Calculated properties

MS-PBEl run on CdHg2Zn2Se5 in R3m finished: enthalpy of formation = -0.42 eV/atom
r2SCAN run on TiPtGe in P-6m2 finished: enthalpy of formation = -0.80 eV/atom
HSE06 run on CaB2S4 in Cccm finished: enthalpy of formation = -1.02 eV/atom
MACE-MPA-0 (machine-learned potential) run on YPdZnSi2 in I-4m2 finished: enthalpy of formation = -0.73 eV/atom
r2SCAN run on AlPbP in R3m finished: enthalpy of formation = -0.27 eV/atom
r2SCAN run on Ca6Sn2NF in Fm-3m finished: enthalpy of formation = -1.44 eV/atom
PBEsol run on In4P3Bi in P-43m finished: enthalpy of formation = -0.07 eV/atom
r2SCAN run on Sc3ZnGa2 in P4/mmm finished: enthalpy of formation = -0.60 eV/atom
SCAN run on Pd9Al2Sn in P-3m1 (remark: doubtful: it includes the strain energy of another functional's geometry) finished: enthalpy of formation = -0.59 eV/atom
r2SCAN+D3(BJ)-ATM run on Fr2RbH3 in I4/mmm finished: enthalpy of formation = -0.23 eV/atom
rev-vdW-DF2 run on Pb2In2STe4 in P-3m1 finished: enthalpy of formation = -0.35 eV/atom
PET-OMat-S (machine-learned potential) run on IrAlCu2 in P4mm finished: enthalpy of formation = -0.32 eV/atom